Simulation summary

LaPdAuZn (No. 160), at the lattice parameters of LaPdCuZn
functional: r2SCAN
mean nearest-neighbour (NN) spacing: 2.715 Å
mean bond length between the Au site and its 10 nearest neighbours: 2.887 Å

Ti3N (No. 65), at the lattice parameters of Ti3O
functional: r2SCAN
mean nearest-neighbour (NN) spacing: 2.056 Å
mean bond length between the N site and its 6 nearest neighbours: 2.075 Å

SnSi2 (Imma), -2.25% biaxial strain in the (001) plane, other dimensions held
functional: r2SCAN
mean nearest-neighbour (NN) spacing: 2.401 Å
distance from tin to the closest atom in its first coordination shell: 2.556 Å
maximum distance from Sn to its first-shell neighbors: 2.733 Å

ZrSSe (No. 11), +1.5% biaxial (100) strain at constant perpendicular cell length
functional: HSE06+D3
mean nearest-neighbour (NN) spacing: 2.604 Å
distance from selenium to the closest atom in its first coordination shell: 2.691 Å
maximum distance from Se to its first-shell neighbors: 2.704 Å

Pb3Si5Ge8 (R3m), on the lattice of Sn3Si5Ge8
functional: r2SCAN
mean nearest-neighbour (NN) spacing: 2.425 Å
mean bond length between the Pb site and its 4 nearest neighbours: 2.619 Å

Hf2OS (P63/mmc), on the lattice of Hf2CS
functional: r2SCAN
mean nearest-neighbour (NN) spacing: 2.392 Å
mean bond length between the O site and its 6 nearest neighbours: 2.314 Å

CsAlS2 (No. 15), +2.4% axial strain along [010] at fixed cross-section
functional: r2SCAN
mean nearest-neighbour (NN) spacing: 2.624 Å
distance from cesium to the closest atom in its first coordination shell: 3.726 Å
maximum distance from Cs to its first-shell neighbors: 3.820 Å

TaWMo2As4 (No. 25), at the lattice parameters of TaWMo2P4
functional: r2SCAN
mean nearest-neighbour (NN) spacing: 2.467 Å
mean bond length between the As site and its 6 nearest neighbours: 2.474 Å

NbRh2Al (No. 123), at the lattice parameters of MoRh2Al
functional: r2SCAN
mean nearest-neighbour (NN) spacing: 2.592 Å
mean bond length between the Nb site and its 12 nearest neighbours: 2.785 Å

LaMnSbO6 (P312), -3% biaxial strain in the (10-10) plane, other dimensions held
functional: HSE06
mean nearest-neighbour (NN) spacing: 1.935 Å
distance from lanthanum to the closest atom in its first coordination shell: 2.370 Å
maximum distance from La to its first-shell neighbors: 2.403 Å

Hf2Mo2CN2 (No. 44), at the lattice parameters of Hf2Nb2CN2
functional: r2SCAN
mean nearest-neighbour (NN) spacing: 2.175 Å
first-shell ⟨d⟩ at the Mo site: 2.228 Å

Ag2HgGeSe2Te2 (No. 42), +3% axial strain along [100] at fixed cross-section
functional: r2SCAN
mean nearest-neighbour (NN) spacing: 2.575 Å
distance from selenium to the closest atom in its first coordination shell: 2.406 Å
maximum distance from Se to its first-shell neighbors: 2.917 Å

Al4Se4BrClI2 (No. 1), at the lattice parameters of Al4Te4BrClI2
functional: r2SCAN+D3(BJ)
mean nearest-neighbour (NN) spacing: 2.358 Å
mean bond length between the Se site and its 3 nearest neighbours: 2.470 Å

Cd4HgS3Te2 (No. 160), shear strain of +2.25% between the [11-20] and [1-100] directions
functional: r2SCAN
mean nearest-neighbour (NN) spacing: 2.625 Å
distance from sulfur to the closest atom in its first coordination shell: 2.533 Å
maximum distance from S to its first-shell neighbors: 2.620 Å

RhAg (No. 164), at the lattice parameters of RhPd
functional: r2SCAN
mean nearest-neighbour (NN) spacing: 2.649 Å
mean bond length between the Ag site and its 12 nearest neighbours: 2.759 Å

KLaSe2 (No. 166), at the lattice parameters of KSmSe2
functional: PBEsol
mean nearest-neighbour (NN) spacing: 3.031 Å
mean bond length between the La site and its 6 nearest neighbours: 2.961 Å